DFT (PBE) run on trisodium phosphate (Na3PO4) in I-42m, no. 121, using the Na3VO4 cell parameters (remark: without LO-TO splitting) finished: highest-frequency Γ mode without LO–TO splitting = 926 1/cm
GFN1-xTB (tight binding) run on InAlPAs in R3m, no. 160 (remark: without LO-TO splitting) finished: highest-frequency Γ mode without LO–TO splitting = 386 1/cm
DFT (PBEsol) run on rock-salt tin monophosphide in Fm-3m, no. 225 (remark: without LO-TO splitting) finished: highest-frequency Γ mode without LO–TO splitting = 140 1/cm
r2SCAN meta-GGA run on bismuth telluroiodide (BiTeI), 2D sheet (remark: without LO-TO splitting) finished: highest-frequency Γ mode without LO–TO splitting = 154 1/cm
DFT (PBE) run on WC-type niobium nitride (remark: without LO-TO splitting) finished: highest-frequency Γ mode without LO–TO splitting = 521 1/cm
DFT (PBE) run on ScLaAl2O6 in P-3m1, no. 164 (remark: without LO-TO splitting) finished: highest-frequency Γ mode without LO–TO splitting = 821 1/cm
r2SCAN meta-GGA run on CaBe2As2 in P-3m1, +1% uniaxial strain along [0001] (remark: without LO-TO splitting) finished: highest-frequency Γ mode without LO–TO splitting = 470 1/cm
DFT (PBEsol) run on La2GeSiO7 in Cm, on the lattice of In2GeSiO7 (remark: without LO-TO splitting) finished: highest-frequency Γ mode without LO–TO splitting = 1009 1/cm
PBE+D3 run on germanium carbide (GeC), 2D sheet, +1.6% uniaxial strain along the shortest lattice vector (remark: without LO-TO splitting) finished: highest-frequency Γ mode without LO–TO splitting = 810 1/cm
MACE-MPA-0 (machine-learned potential) run on Hf3Nb2 in P3m1, no. 156 (remark: without LO-TO splitting) finished: highest-frequency Γ mode without LO–TO splitting = 150 1/cm
PBE+D3 run on ordered Cd0.5Hg0.5Br2 in P-4m2, no. 115 (remark: without LO-TO splitting) finished: highest-frequency Γ mode without LO–TO splitting = 195 1/cm
r2SCAN meta-GGA run on ordered GaP0.5As0.5 in Pmn2_1, no. 31, +2% isotropic strain within the (001) plane (remark: without LO-TO splitting) finished: highest-frequency Γ mode without LO–TO splitting = 359 1/cm